Relaxed structures from a DFT study of the aqueous oxidation of the Ge-Si bond of GeH2-Si on an edge of a ten-atom cage cut from silicon and capped with H, as on a (100) face, with Si elsewhere (a cluster model of SiGe) by peracetic acid; 3 further explicit waters

They can include metastable forms and fragments. Learned potentials proposed many of the starting structures.

The reactants' complex (2 C, 1 Ge, 26 H, 6 O and 9 Si atoms, singlet), relaxed in B3LYP-D4 in a continuum of water:
44
pbc="F F F"
Si 2.471 -3.115 2.543
Si 0.19 -3.294 2.017
Si -1.049 -1.926 3.469
Si -0.36 0.307 3.253
Si 1.924 0.469 3.763
Si 3.17 -0.887 2.306
Si 2.83 -0.202 0.085
Si 0.559 -0.385 -0.471
Si -0.149 -2.604 -0.201
Ge -0.701 1.031 0.993
O -1.421 1.852 -4.362
O -0.094 2.076 -3.879
C -0.057 2.779 -2.727
C 1.358 3.062 -2.327
O -1.048 3.142 -2.125
O -1.772 -0.681 -3.845
O -3.681 2.22 -1.959
O -3.42 -0.486 -1.712
H 3.266 -3.994 1.64
H 2.704 -3.571 3.942
H -0.249 -4.712 2.172
H -2.5 -2.041 3.151
H -0.854 -2.385 4.873
H -1.145 1.167 4.186
H 2.168 0.041 5.17
H 2.369 1.885 3.636
H 4.62 -0.78 2.644
H 3.648 -1.05 -0.827
H 3.278 1.208 -0.08
H 0.359 0.028 -1.887
H 0.607 -3.495 -1.125
H -1.594 -2.715 -0.544
H -2.204 0.975 0.645
H -0.231 2.495 0.847
H -1.543 0.86 -4.167
H 1.449 2.931 -1.24
H 2.071 2.417 -2.855
H 1.573 4.115 -2.568
H -0.927 -1.08 -3.585
H -2.332 -0.69 -3.022
H -2.765 2.544 -2.099
H -3.975 2.654 -1.143
H -2.997 -0.667 -0.858
H -3.543 0.497 -1.731

The products' complex (2 C, 1 Ge, 26 H, 6 O and 9 Si atoms, singlet), relaxed in B3LYP-D4 in a continuum of water:
44
pbc="F F F"
Si -3.652 -3.004 -0.449
Si -3.505 -0.851 -1.374
Si -3.48 0.785 0.317
Si -2.045 0.318 2.121
Si -2.182 -1.908 2.839
Si -1.854 -3.352 1.021
Si 0.192 -2.974 -0.073
Si 0.295 -0.951 -1.282
Si -1.57 -0.799 -2.699
Ge 0.217 0.759 1.466
O 0.281 0.412 -0.34
O 3.509 1.202 -1.16
C 3.804 0.788 0.053
C 4.17 -0.666 0.142
O 3.76 1.516 1.046
O 2.935 4.131 1.275
O -0.117 2.834 -1.609
O 2.514 3.576 -1.398
H -4.931 -3.168 0.297
H -3.628 -4.01 -1.547
H -4.705 -0.593 -2.222
H -3.124 2.11 -0.261
H -4.862 0.889 0.866
H -2.365 1.242 3.247
H -1.16 -2.139 3.896
H -3.525 -2.171 3.427
H -1.876 -4.76 1.516
H 1.315 -3.082 0.899
H 0.368 -4.048 -1.092
H 1.557 -0.977 -2.073
H -1.514 0.464 -3.489
H -1.6 -1.944 -3.652
H 0.637 2.234 1.549
H 1.27 -0.172 2.093
H 2.582 3.956 -0.491
H 3.269 -1.218 0.459
H 4.939 -0.813 0.912
H 4.501 -1.064 -0.824
H 3.229 3.189 1.249
H 2.096 4.112 1.761
H -0.429 2.652 -2.509
H -0.02 1.948 -1.19
H 1.552 3.38 -1.524
H 3.155 2.166 -1.195

An intermediate (2 C, 1 Ge, 26 H, 6 O and 9 Si atoms, singlet), relaxed in B3LYP-D4 in a continuum of water:
44
pbc="F F F"
Si 1.891 0.749 4.272
Si 0.078 -0.734 4.369
Si -1.854 0.582 4.184
Si -1.89 1.545 2.048
Si -0.003 2.9 1.733
Si 1.962 1.678 2.12
Si 2.216 -0.06 0.556
Si 0.252 -1.315 0.304
Si 0.202 -2.234 2.559
Ge -1.879 -0.21 0.412
O 0.14 -0.662 -1.758
O 1.26 -1.208 -2.478
C 0.94 -1.842 -3.593
C 2.138 -2.434 -4.272
O -0.205 -1.937 -4.032
O -1.913 1.677 -3.97
O 0.181 1.914 -2.388
O -2.393 -0.694 -3.532
H 1.765 1.82 5.302
H 3.172 0.031 4.533
H 0.073 -1.425 5.695
H -3.078 -0.251 4.36
H -1.881 1.638 5.236
H -3.123 2.368 1.874
H -0.002 3.427 0.336
H -0.053 4.079 2.644
H 3.131 2.603 2.011
H 3.297 -0.948 1.08
H 2.728 0.53 -0.711
H 0.376 -2.657 -0.334
H -0.955 -3.172 2.737
H 1.412 -3.079 2.823
H -2.949 -1.251 0.828
H -2.373 0.402 -0.922
H -2.213 0.367 -3.729
H 3.065 -2.221 -3.727
H 1.989 -3.523 -4.347
H 2.197 -2.029 -5.294
H -1.139 1.877 -3.358
H -2.644 2.247 -3.683
H 0.198 0.957 -2.087
H 0.034 2.435 -1.583
H -1.495 -1.176 -3.621
H -2.655 -0.763 -2.595
